Computed values

At the HSE06 level, substitutional titanium on the aluminum site in AlN (aluminum nitride) (charge -1, spin 1, about C3v symmetry, nucleus: Al with 4 N at 1.83 to 1.90 Å, 3.15 Å from the atom with the most spin, mean of 6 alike) (remark: the isotropic part lacks core polarization) shows an isotropic ²⁷Al hyperfine coupling a of 8.28 MHz and an axial ²⁷Al hyperfine coupling b (A∥ = a + 2b) of 0.66 MHz. According to PBEsol on HSE06 geometries, F on O's site next to Hf on Al's site in α-Al2O3 [R-3c] (charge +1, spin 1/2, about C1 symmetry, nucleus: Al with 5 O at 1.77 to 2.03 Å, 2.8 Å from the atom with the most spin) (remark: the isotropic part lacks core polarization) has an isotropic ²⁷Al hyperfine coupling a of 200 MHz and an axial ²⁷Al hyperfine coupling b (A∥ = a + 2b) of 15.0 MHz.